We ran LAK ΔSCF on r2SCAN geometries on a Zn atom (with a share of the trapped electrons; neighbours O at 2.03, 2.03 and 2.30 Å; nearest metal Ga at 2.55 Å; 5.51 Å from the defect) at interstitial H (charge -1; as a hydroxyl; nearest metals Zn at 2.5 Å, Zn at 2.5 Å, Ga at 2.7 Å, In at 2.9 Å and Ga at 3.0 Å) in InGaZnO<sub>4</sub> in the amorphous state (remark: not checked against measurements; a learned potential made the glass; it may ionize in a larger cell; metals trap two of the electrons, and in HSE06 such forms are almost never as stable as charge +1; without the cell's charged background, about 0.2 eV higher per unit of positive charge) and found that its ΔE<sub>B</sub>(Zn 2p) with respect to the pristine-film Zn average is -0.30 eV.